Calculated properties

crystal; space group; functional; me* [m0]
Ho3N8Tm5; R-3m, No. 166; DFT (r2SCAN); 0.20
GaInSe4Zn; I-4, No. 82; r2SCAN+rVV10; 0.16
AgBiF4; P4/mmm, No. 123; DFT (r2SCAN); 0.51
GeNa2O6Po; P-31c, No. 163; DFT (r2SCAN); 0.53
CN6Si4Y2; P21/c, No. 14; DFT (r2SCAN); 1.80
Nb2O12SSi2; Cc, No. 9; DFT (r2SCAN); 6.40
BaIn2O6Sr2; I4mm, No. 107; DFT (r2SCAN); 0.36
Gd3O8Re; P21/c, No. 14; DFT (r2SCAN); 2.90
O3TaZn; P-1, No. 2; DFT (r2SCAN); 0.53
B2CaO6Ra2; C2/m, No. 12; DFT (r2SCAN); 0.41
ordered PbI1.5Br0.5; P63mc, No. 186; r2SCAN+rVV10; 0.49
Br2CeO; P21/m, No. 11; r2SCAN+rVV10; 29.00